First-principles data

PBEsol gives diffusion of the interstitial C along the Σ3 (112)[1-10] symmetric tilt grain boundary in CsCl-type RuAl (remark: not checked against measurements) a [1-10] migration barrier of 2.18 eV, a [11-1] migration barrier of 2.78 eV, an excess migration barrier over bulk for the easiest direction of 0.45 eV and a migration barrier in the easiest direction minus the bulk's, plus the segregation energy of -0.94 eV.
ωB97X-D3(BJ) gives the gas-phase transition state leading from HfI<sub>4</sub> + Si(OH)(OSiH<sub>3</sub>)<sub>3</sub> to Hf(OH)I<sub>3</sub> + SiI(OSiH<sub>3</sub>)<sub>3</sub> (singlet path; second reactant: a molecular model of a lone silanol; surface modeled: silica) (remark: another of the model's groups binds in the highest saddle, which may lie too low) a r(Si–I) for the bond being formed of 2.78 Å and a MBO(Si···I) for the bond being formed of 0.54.
r2SCAN predicts that magnesium- and tantalum-codoped wurtzite AlN, with 16.7% and 8.33% of cation sites occupied, respectively ((0001) epitaxial film, -2% biaxial strain, alloy modeled by one Al<sub>36</sub>Mg<sub>8</sub>Ta<sub>4</sub>N<sub>48</sub> SQS) (remark: not checked against measurements) has a static dielectric constant perpendicular to c at fixed strain of 8.25 and a low-frequency dielectric constant for E ∥ c, clamped cell of 9.81.
r2SCAN+rVV10 predicts that strontium- and titanium-codoped wurtzite GaN, with 8.33% and 8.33% of cation sites occupied, respectively (zero stress, one Ga<sub>40</sub>Sr<sub>4</sub>Ti<sub>4</sub>N<sub>48</sub> special quasirandom structure (SQS)) has a (Z*<sub>11</sub> + Z*<sub>22</sub>)/2 of N, mean, with axis 3 along c of -2.74 e and a mean c-axis Born effective charge of N of -2.90 e.
r2SCAN+rVV10//rev-vdW-DF2 predicts that an adlayer of (CH3)3CN on Si-terminated hexagonal MoSi2(10-11) (1.07 nm² cell) (remark: not checked against measurements; the surface itself rearranges; a forced packing, past saturation) has a ΔE<sub>f</sub> per adsorbate at θ = 4.7 nm⁻² (ref. CH<sub>4</sub>(g), NH<sub>3</sub>(g), H<sub>2</sub>(g)) of 3.22 eV.
CCSD(T)//ωB97X-D3(BJ) gives the gas-phase dissociative ionization e⁻ + V(O)Me3 → V(O)Me2⁺ + CH3 + 2 e⁻ (remark: not checked against measurements; some of this molecule's thresholds have a large triples correction) a thermodynamic threshold (T = 0 K) of 10.46 eV.
BEEF-vdW on rescaled rev-vdW-DF2 geometries gives oxygen diffusion from below toward the Ir(111) surface (6 O* per cell, areal density 10.3 nm⁻², weakest-binding O emerging from its minimum-energy site ≤ 2.15 Å deep to its minimum-energy surface site, other O* staying adsorbed) (remark: not checked against measurements; the saddle leads to a state with a displaced host atom) an effective barrier for the overall process, ZPE not included of 0.20 eV.
r2SCAN ΔSCF on HSE06 geometries gives an In atom (bonded to 5 O at 2.05 to 2.32 Å; 6.9 Å into the amorphous InGaZnO4 from the interface) in a stack of amorphous Al<sub>2</sub>O<sub>3</sub> on an amorphous InGaZnO<sub>4</sub> substrate (remark: atoms' shifts narrowly missed their lab check; one small model of the interface) a ΔBE(In 3d) vs. the amorphous InGaZnO<sub>4</sub> interior mean of -0.03 eV.
r2SCAN+rVV10 predicts that a freestanding (111)-oriented Hf<sub>0.5</sub>Zr<sub>0.5</sub>O<sub>2</sub> thin film 5 cation layers thick, cut from the ferroelectric orthorhombic Pca2_1 phase (polar axis c, Hf and Zr in alternate planes, at -3% biaxial strain, with 1 × (OH⁻ added on the positive face and H⁺ added on the negative face) per 43 Å² cell) (remark: the same calculation in HSE06 missed its lab check; sensitive to the arrangement of H; the k-mesh can miss a band edge) has an IP (bulk VBM, P⁺ surface) of 6.76 eV and an E<sub>vac</sub> − E<sub>VBM</sub>(bulk) at the negative polar surface of 6.69 eV.
PBE0-D3(BJ)//ωB97X-D3(BJ) gives the vapor-phase conversion of RhCl(CO)<sub>2</sub> and AlH<sub>3</sub> into RhH(CO)<sub>2</sub> and AlH<sub>2</sub>Cl by exchange of ligands (remark: not checked against measurements) a ΔH<sub>rxn</sub> at 298 K of -76.8 kJ mol⁻¹.
harmonic transition-state theory on rev-vdW-DF2 predicts that formation of cyclo[C(CCH)CCHCHCH]* and H* from cyclo[C(CCH)CHCHCHCH]* on the IrAl(110) facet with Al/Ir termination (remark: this method missed its lab check on barriers) has a log10 k<sub>fwd</sub> (s⁻¹) at 200 °C of 8.5, a log10 k<sub>fwd</sub> (s⁻¹) at 300 °C of 9.3, a log10 k<sub>fwd</sub> (s⁻¹) at 400 °C of 9.9 and a base-10 logarithm of the per-site reverse rate constant in s⁻¹ at 300 °C and unit coverages of 6.9.
transition-state theory on RPBE with rev-vdW-DF2's prefactor gives a single Cu adatom on bare β-Mo2N(001) (remark: the same calculation in r2SCAN+rVV10 missed its lab check on barriers) a per-path rate constant for hopping in the lowest-barrier direction at 25 °C of 0.082 s⁻¹, a per-path rate constant for hopping in the lowest-barrier direction at 100 °C of 57 s⁻¹, a per-path rate constant for hopping in the lowest-barrier direction at 250 °C of 97000 s⁻¹ and a per-path rate constant for hopping in the lowest-barrier direction at 400 °C of 6.1e+06 s⁻¹.
ωB97X-D3(BJ) predicts that gaseous Mg(NEt2)(OH)⁻ (doublet, anion of: (diethylamido)(hydroxo)magnesium) has a Mg Hirshfeld charge of 0.06 e, a net charge on the diethylamido moiety from Hirshfeld population analysis of -0.59 e, a q<sub>Hirshfeld</sub>(OH) of -0.47 e, a spin population (Hirshfeld) of the magnesium atom of 0.82, a Hirshfeld spin on the diethylamide ligand of 0.12 and a spin population (Hirshfeld) of the hydroxido ligand of 0.06.
B2GP-PLYP-D3(BJ)//ωB97X-D3(BJ) gives gaseous Nb(NEt2)2 (name: bis(diethylamido)niobium) (remark: not checked against measurements; spin-contaminated; an electronic state is unsure) a VEA of -0.05 eV.
CCSD(T)//ωB97X-D3(BJ) predicts that the dissociation of an isolated IrHCl<sub>2</sub> molecule into IrHCl and Cl⁻ upon capture of a free electron (remark: not checked against measurements) has a thermodynamic threshold (T = 0 K) of 0.25 eV.
r2SCAN predicts that a Zn atom (bonded to 4 O; 2.44 Å from the defect) at interstitial H (charge +1; as a hydroxyl; nearest metals Ga at 2.3 Å, Zn at 2.4 Å, Ga at 3.3 Å, Zn at 3.3 Å and Zn at 3.4 Å) in amorphous multicomponent oxide with In, Ga and Zn cations in a mole ratio of 1:3:2 (remark: such values missed their lab check; a learned potential made the glass) has an electric quadrupole interaction constant C_Q(⁶⁷Zn) of 26.8 MHz and a η<sub>Q</sub> of 0.50.
LAK on r2SCAN geometries predicts that β-Ga<sub>2</sub>O<sub>3</sub> (space group C2/m) doped with 6.3×10²⁰ cm⁻³ H substituting for 1.11% of the O (charge-neutral periodic doping, site bonded to 3 gallium atoms (1 tetrahedral), cell fixed to the undoped r2SCAN lattice, dopant site symmetry m, no spin-orbit interaction) (remark: not checked against measurements; another form is close in energy, and other methods may prefer it) has an E<sub>F</sub> − E<sub>CBM</sub> of the pure host at equal electron concentration with a homogeneous compensating background charge of 0.820 eV.
harmonic transition-state theory on RPBE//rev-vdW-DF2 predicts that CH<sub>3</sub>F* → CH<sub>3</sub>* + F* on the Si-terminated C54-TiSi<sub>2</sub>(111) surface has a log10 k<sub>fwd</sub> (s⁻¹) at 200 °C of 3.4, a log10 k<sub>fwd</sub> (s⁻¹) at 300 °C of 5.0, a log10 k<sub>fwd</sub> (s⁻¹) at 400 °C of 6.1, a base-10 logarithm of the per-site reverse rate constant in s⁻¹ at 300 °C and unit coverages of -7.7 and a log10 of the reactive sticking coefficient at 300 °C of -9.7.
PBEsol ΔSCF on r2SCAN+rVV10 geometries predicts that an N atom (in C2H6N; bonded to 2 C, and to 2 La of the surface) of the adsorbed product of the step Hf(NMe2)4 → Hf(NMe2)3* + NMe2* on bare hexagonal La2O3(0001) (coverage 0.83 per nm²) (remark: its lab check passed, but had no case like this; the product may have lower forms; a little less sure, as it converged slowly) has a N 1s binding energy (referenced to the vacuum level of the adsorbate-free surface, calibrated to one measured line) of 402.01 eV.
r2SCAN+rVV10 predicts that Si(OEt)4 adsorbed on bare W(110) (0.88 intact molecules per nm²) (remark: partly dissociated, with a bond stretched by over 18%; at best metastable, as a reacted form is lower in r2SCAN+rVV10) has a slab deformation energy of 0.26 eV, a ΔE<sub>def</sub> of the adsorbate of 4.10 eV, an interaction energy of the deformed adsorbate and surface of -7.01 eV and a change in nonlocal dispersion energy on adsorption of -1.20 eV.
PW6B95-D3(BJ)//ωB97X-D3(BJ) gives the gas-phase protolysis NiCp2 + N2H4 → Ni(NH2NH)Cp + CpH (remark: the same calculation in ωB97M-V missed its lab check on transition metals' reaction enthalpies) a ΔH<sub>rxn</sub> at 298 K of 110.4 kJ mol⁻¹.
PBEsol at r2SCAN's lattice predicts that Hf replacing Al next to C replacing Al (HfAl–CAl) in alpha-alumina (charge +2, C3 symmetry, local vibrational mode: the highest of 2, 2-fold degenerate) (remark: its lab check passed, but had no case like this) has an ω<sub>harm</sub> of 1395 cm-1.
rev-vdW-DF2//r2SCAN+rVV10 gives the reaction N-H* + SiMe3(NMe2) → N-SiMe3* + HNMe2 (first ligand exchange) on TiN(111), with a full layer of NH in the places of the next N (0.93 nm² surface cell) (remark: not checked against measurements) an adsorption energy before reaction (negative if bound) of -0.58 eV, a reaction energy from separated reactants to separated products of 0.72 eV, a reaction energy from separated reactants to separated products, best site found of -0.27 eV, a ΔE<sub>rxn</sub> from the separated reactants to the adsorbed products, prior to desorption of 0.30 eV and a product desorption energy of 0.41 eV.
HSE06-D3(BJ)//r2SCAN+rVV10 predicts that the etch step (*Ge)(*GeH)2GeH + H2O(g) → (*Ge)(*GeH)2Ge(OH) + H2(g) (H2O replacing H) on Ge(110), with one H on each top Ge atom (1.36 nm² cell) (remark: its k-points omit Γ, so the gap may be too wide) has a lowest unoccupied energy level of the slab relative to vacuum after the reaction step and removal of any gaseous product of -2.84 eV.